| Compound | Symmetry | System | Functional | N(E) within ~0.2 eV of E<sub>F</sub> [states/eV per atom] |
|---|---|---|---|---|
| Ag2 Cu1 In1 S4 | I-4, no. 82 | (100) slab, 11.2 Å film | LDA | 0.437 |